tetragonal TiNbN2 in #123 by PBEsol => ΔHf -1.58 eV per atom
Mo2SeTe3, sheet by rSCAN => density of states within about 0.2 eV of the Fermi energy 0.281 states/eV per atom